Computed values

[PBEsol ΔSCF on r2SCAN+rVV10 geometries] α-cristobalite SiO2(101) with 4.9 single silanols per nm², surface O atom (bonded to H and Si, and to Sc of the adsorbate; 0.2 Å above the adsorbate-free surface's top heavy atom) beside intact adsorbed ScCp3, coverage 0.61 per nm² (remark: its lab check passed, but had no case like this; partly dissociated, with a bond stretched by over 18%): binding energy E_b of the oxygen 1s level with respect to the vacuum level of the surface without adsorbates (calibrated to one measured line) = 538.83 eV, E_B(O 1s) − E_B(substrate O 1s) = 0.89 eV